HSE06 on r²SCAN geometries predicts that an O atom (bonded to 4 In; 2.28 Å from the defect) at interstitial H (charge -1; as H on metal; nearest metals In at 1.7 Å, In at 2.0 Å, In at 3.0 Å, In at 3.3 Å and In at 3.4 Å) in amorphous InGaO_x (In/Ga = 3/1) (remark: such values missed their lab check; a learned potential made the glass; usually not the lowest form at this charge) has a ¹⁷O QCC (C_Q) of -2.10 MHz.
DLPNO-CCSD(T)/CBS//B3LYP-D4 plus ωB97M-V/SMD solvation gives the reaction Si(SiH3)(OH)2-SiH3 + F⁻ (Si-Si cleavage, aqueous, Si cluster model) (1 extra explicit H2O, 1 M etchant, associative mechanism) (remark: this method missed its lab check; with so few waters the separated reactants lie too high, so the etchant seems too reactive) a ΔG of the product complex vs. separated reactants (25 °C) of -119.2 kJ mol⁻¹.
ωB97M-V/SMD//B3LYP-D4 with no outer waters predicts that [Ce(C2H7O7P2)(H2O)7]³⁺(aq) (tricapped trigonal prismatic, singlet, ligand bound by 2 phosphoryl O, protonated at alcohol O and phosphoryl O ×3; ligand, in any protonation state: 1-hydroxyethane-1,1-diphosphonate) has a smallest Wiberg bond order of the Ce–O–P bonds to the ligand of 0.57, a maximal Wiberg bond index from Ce to a ligand phosphoryl O atom of 0.82, a lowest Ce–H2O bond order (Wiberg) of 0.37 and a largest Ce–water Wiberg bond order of 0.44.
r²SCAN-D4/SMD//B3LYP-D4 predicts that the aqueous oxidation of the Ge-H bond of Ge(GeH3)3-H (a cluster model of germanium) by H2O2 with NH3 (3 further explicit waters, etchant at 1 mol/L, its parts already together, one-step oxidation) (remark: this method missed its lab check; the change with temperature is unreliable; ωB97M-V's barriers for Ge and SiGe are far above those from measured etch rates) has a log10 of the per-bond transition state theory rate in s⁻¹ at 80 °C with 1 M preformed etchant complex of -1.5.
HSE06 on r²SCAN geometries gives an O atom (bonded to 2 In and 2 Zn; 3.27 Å from the defect) at an O vacancy with one H 3.6 Å away (charge -1; as H on metal; the missing O was bonded to 2 In and 1 Zn; the metals nearest to the vacant site are In at 1.6 Å, In at 2.1 Å, In at 2.2 Å, Zn at 2.6 Å and Zn at 3.1 Å) in non-crystalline In–Ga–Zn oxide with [In]:[Ga]:[Zn] = 3:1:1 (remark: such values missed their lab check; a learned potential made the glass; it may ionize in a larger cell; metals trap two of the electrons, and in HSE06 such forms are almost never as stable as charge +1) a ¹⁷O QCC (C_Q) of -2.76 MHz.
r2SCAN gives an In atom (bonded to 5 O; 2.62 Å from the defect) at interstitial H (charge +1; as a hydroxyl; nearest metals Zn at 2.4 Å, Zn at 2.4 Å, Zn at 2.6 Å, Zn at 2.6 Å and In at 2.6 Å) in amorphous In-Zn oxide (In:Zn = 1:3) (remark: such values missed their lab check, which had only other elements; a learned potential made the glass) a QCC C_Q for In-115 of 204 MHz and an EFG asymmetry parameter η of 0.77.
PBEsol gives the band of the symmetric Si-C stretch of CH3 bonded to Si (one mode per cell) at the reacting site after the step SiMe3(NMe2) → SiMe3* + NMe2* on W(110), with half a layer of O in threefold hollows (2×1) (1.1 nm² cell) (remark: not checked against measurements; the product may have lower forms) a per-cell infrared absorption intensity for light polarized normal to the surface of 0.8 km/mol.
HSE06 gives a gallium-for-aluminum substitution next to an oxygen vacancy in alpha-Al2O3 (R-3c, no. 167) (ground-state configuration in each charge state) (remark: not checked against measurements) a hydrostatic strain-induced shift in formation energy for charge state q = 0 at ΔV/V = -1.5% of 28 meV, a hydrostatic strain-induced shift in formation energy for charge state q = 0 at ΔV/V = +1.5% of -37 meV, a change in defect formation energy at -2% biaxial strain in the (001) plane for charge state 0 of 24 meV, a change in defect formation energy at +2% biaxial strain in the (001) plane for charge state 0 of -76 meV, a formation enthalpy change of the defect in charge state 0 with uniaxial loading along [100] to -1% strain, preferred orientation of -32 meV and a formation enthalpy change of the defect in charge state 0 with uniaxial loading along [100] to +1% strain, preferred orientation of -56 meV.